First-principles data

NH2NH adsorbed on the Rh(100) surface by optB88-vdW//rev-vdW-DF2 (remark: the same calculation in rev-vdW-DF2 missed its lab check) => E_form using NH3 gas and H2 gas as references 0.35 eV
PCH3 on Al/Cu-terminated θ-CuAl2(101) by RPBE//rev-vdW-DF2 (remark: the same calculation in rev-vdW-DF2 missed its lab check) => formation energy referenced to gas-phase CH4, PH3 and H2 0.15 eV
Ni(cyclo[CCHCHCHCH])(CH2CHCH2) adsorbed on Ni/Si-terminated NiSi(010) (axes b < a < c) by r2SCAN+rVV10//rev-vdW-DF2 (remark: the same calculation in rev-vdW-DF2 missed its lab check; an adsorbate's ring lies on the surface, and has nearly left its metal) => ΔE_f (vs. Ni(s), CH4(g), H2(g)) 7.59 eV
O adatom on the Ir(111) surface with an initial Cl areal density of 7.8 nm⁻², lateral cell area: 1.03 nm² by r2SCAN+rVV10//rev-vdW-DF2 (remark: the same calculation in rev-vdW-DF2 missed its lab check on clean surfaces; the layer rearranges into a higher form than its reference, and a lower one may exist; the search may have missed a lower arrangement of the layer) => E_form using H2O gas and H2 gas as references 1.33 eV, change in adsorbate binding energy from the clean surface (positive = weakened, negative = strengthened) 0.91 eV